Simulation summary

At the r2SCAN level, Ba2Fe2OSe2F2 in I4/mmm, #139 shows a per-axis rms displacement of Ba atoms from equilibrium at 0 K of 0.037 Å, a per-axis rms displacement of Fe atoms from equilibrium at 0 K of 0.050 Å, a per-axis rms displacement of O atoms from equilibrium at 0 K of 0.064 Å, a per-axis rms displacement of Se atoms from equilibrium at 0 K of 0.042 Å and a per-axis rms displacement of F atoms from equilibrium at 0 K of 0.064 Å.